DFT results

PET-OMat-S (machine-learned potential) predicts that the (0001) surface plane of Mo3TlTe3 in P63/m (slab thickness = 9.1 Å) has a surface energy γ of 0.71 J/m^2.
RPBE predicts that antifluorite K2ReCl6 in Fm-3m (remark: not the ground state) has a total magnetic moment per atom of 0.33 μB/atom.
PBE predicts that the Sn_Al defect in GaAlSb2 in R3m (sublattice concentration 1/7) (remark: doubtful) has a substitutional energy of 0.62 eV.
PBEsol gives YIn3O6 in Pc an E_f of -2.10 eV/atom.
HSE06@PBE predicts that Cd3F2Br4 in I4/mmm has a calculated electronic band gap of 2.99 eV.
PBEsol gives PtTe2 in P-3m1 a DOS near E_F (about ±0.2 eV) of 0.420 states/eV per atom.
PBEsol gives the (100) surface plane of Sr2Ca2SiGe in Pmn21 (slab thickness = 9.8 Å) a ⟨d_NN⟩ of 2.990 Å, a geometric slab thickness excluding atomic radii of 7.908 Å and a smallest interatomic separation of 2.856 Å.
PBE predicts that the As_P defect (next to 6 Mn and 3 Ni) in MnNiP in P-62m (sublattice concentration 1/9) has a DOS near E_F (about ±0.4 eV) of 0.637 states/eV per atom, a spin polarization near the Fermi level of -48.51 %, a total spin moment per cell of 20.38 Bohr magnetons and a largest on-site spin moment of 2.372 Bohr magnetons.
MACE-MPA-0 (machine-learned potential) gives the Cu_i^0 defect in Rb3NaMg4F12 in Im-3m (40-atom simulation cell, with respect to the elemental phases) a ΔE_f of 3.87 eV.
LDA predicts that a slab cut parallel to the (010) plane of TiAl2 (approximately 12 Å thick, with Co on the outermost Al sites) has a total magnetic moment per atom of 0.00 μB/atom.
PBE+D3(BJ) predicts that Bi substituting for Te in trigonal Te in P3221 (1 in 27) has a cell length a of 4.354 Å, a unit-cell parameter c of 5.895 Å, an average distance from the dopant site to its 2 nearest neighbors of 3.009 Å and a volumetric strain based on volume per atom of -0.147 %.
PBE gives the (11-20) surface plane of ZnSnN2 in P-6m2 (slab thickness = 7.4 Å) a surface energy γ of 0.86 J/m^2.
r2SCAN gives the (101) surface plane of CuO in P42/mmc (slab thickness = 5.1 Å) a DOS near E_F (about ±0.2 eV) of 0.572 states/eV per atom.
r2SCAN predicts that the (110) surface of PdSe2 in Pa-3 (4.5 Å film) has a CBM depth below vacuum of 5.14 eV. As measured, PdSe2 (Pbca) has an electron affinity of 4.35 eV (nanostructure, 10.5 nm thick nanosheet).
rev-vdW-DF2 predicts that a neutral W vacancy (site 1 of 3) in W3MoS4Se4 in Pmm2 (24-atom cell) has a mean outward NN displacement Δr around the defect of 0.032 Å and a maximum host-atom displacement of 0.068 Å.
PBEsol predicts that α-Ge3N4 has a cell length a of 8.224 Å and a unit-cell parameter c of 5.947 Å. Experimentally, it has a = 8.202, c = 5.941 Å (α).